Fe2 Ni2 Pd3 Pt1 [Pmm2] (+1.6% biaxial strain in the (001) plane) was studied in PW91, where its density of electronic states g(E) within roughly 0.2 eV on either side of the Fermi level equals 0.819 states/eV per atom, its DOS spin polarization near EF equals -57.85 % and its largest on-site spin moment equals 3.080 μ_B. Within PBEsol+SOC, CsGaCuAs2 [P-4m2] (remark: doubtful) is found to have a density of electronic states g(E) within roughly 0.2 eV on either side of the Fermi level of 0.212 states/eV per atom. RuCoSi4 [R-3m] (at 10 GPa) was studied in PBEsol, where its density of electronic states g(E) within roughly 0.2 eV on either side of the Fermi level equals 0.340 states/eV per atom. Se4 Sn1 Ta1 [P-3m1] (on the lattice of VSnSe4) was studied in rev-vdW-DF2, where its density of electronic states g(E) within roughly 0.2 eV on either side of the Fermi level equals 0.337 states/eV per atom. C1 N1 Nb1 Ta1 [P4/mmm] was studied in LAK, where its density of electronic states g(E) within roughly 0.2 eV on either side of the Fermi level equals 0.382 states/eV per atom and its average Fermi velocity equals 8.769 10⁵ m/s. Fe1 O3 Y1 [R-3c] was studied in PBE, where its density of electronic states g(E) within roughly 0.2 eV on either side of the Fermi level equals 0.720 states/eV per atom, its DOS spin polarization near EF equals -55.62 % and its largest on-site spin moment equals 1.783 μ_B. CoAgCu2 [P4/mmm] was studied in LDA, where its density of electronic states g(E) within roughly 0.2 eV on either side of the Fermi level equals 0.879 states/eV per atom, its DOS spin polarization near EF equals -68.79 % and its largest on-site spin moment equals 1.396 μ_B. C2 Sc3 Tl2 V3 [P-4m2] was studied in r²SCAN, where its density of electronic states g(E) within roughly 0.2 eV on either side of the Fermi level equals 0.408 states/eV per atom, its DOS spin polarization near EF equals 34.38 % and its largest on-site spin moment equals 1.919 μ_B. ScTaH2 [Pmmm] (+1.5% biaxial strain in the (001) plane) was studied in LDA, where its density of electronic states g(E) within roughly 0.2 eV on either side of the Fermi level equals 0.425 states/eV per atom and its average Fermi velocity equals 3.410 10⁵ m/s. tetragonal CrB was studied in SCAN, where its density of electronic states g(E) within roughly 0.2 eV on either side of the Fermi level equals 0.494 states/eV per atom. Within r2SCAN+rVV10, a sheet of HfTaS2Te2 (-0.5% biaxial strain in its plane) is found to have a density of electronic states g(E) within roughly 0.2 eV on either side of the Fermi level of 0.463 states/eV per atom, an E(ε) − E(0) of 0.656 meV atom⁻¹ and an average in-plane stress σ2D (+ tensile, − compressive) of -0.420 N/m. Within rSCAN, Al1 Pt1 Zn1 [F-43m] is found to have a density of electronic states g(E) within roughly 0.2 eV on either side of the Fermi level of 0.377 states/eV per atom and an average Fermi velocity of 10.25 10⁵ m/s. Br3 Cl3 Hf1 Zr1 [P31m] (at 0.5 GPa) was studied in PBE+D3(BJ) (remark: doubtful: the average over energy may be far from the value at the Fermi level itself, and can even change the other way), where its density of electronic states g(E) within roughly 0.2 eV on either side of the Fermi level equals 0.302 states/eV per atom. Within LAK, C1 Hf2 N1 [R-3m] (-0.5% biaxial strain in the (0001) plane) is found to have a density of electronic states g(E) within roughly 0.2 eV on either side of the Fermi level of 0.201 states/eV per atom and an average Fermi velocity of 9.776 10⁵ m/s. Within PBE, Al7 Pb1 [P4/mmm] (remark: doubtful) is found to have a density of electronic states g(E) within roughly 0.2 eV on either side of the Fermi level of 0.403 states/eV per atom. Within r²SCAN, CeO [Fm-3m] (-1.5% biaxial strain in the (111) plane) (remark: doubtful) is found to have a density of electronic states g(E) within roughly 0.2 eV on either side of the Fermi level of 0.899 states/eV per atom.